r²SCAN run on V6SiC3 (P2_1/m), (10-2)-oriented surface finished: WF = 4.47 eV
HSE run on zinc metasilicate (P6_3/mmc) finished: calculated bandgap energy = 4.15 eV
r²SCAN run on K4CdSbP (R3m) finished: formation energy per atom = -0.51 eV/atom
r²SCAN+U run on vanadium(III) oxyfluoride (P2/m) finished: formation energy per atom = -2.78 eV/atom